{"formula": "InGaZnO4 (amorphous, low density, 5.24 g/cm³)", "case": "O atom (neighbours Ga at 1.83 Å (which has 4 O), Zn at 1.90 Å (3 O), In at 2.08 Å (6 O); 2.93 Å from the defect) at an O vacancy (charge 0; the missing O was bonded to 2 Ga and 2 Zn; nearest metals Ga at 1.5 Å, Ga at 1.6 Å, Zn at 2.5 Å, Zn at 3.3 Å and Zn at 3.6 Å), broadening of 1 eV, energy axis shifted so the ZnO peak matches experiment", "xc": "LAK with a full core hole on r²SCAN geometries", "remark": "such values missed their lab check; a learned potential made the glass", "onset of the O K-edge absorption (where the cross-section reaches 0.25 Mb) [eV]": 531.71, "centroid of the O K-edge absorption (over 528 to 548 eV) [eV]": 538.60, "peak energy of the O K-edge absorption (1st of 2 peaks) [eV]": 534.2, "peak energy of the O K-edge absorption (2nd of 2 peaks) [eV]": 538.0}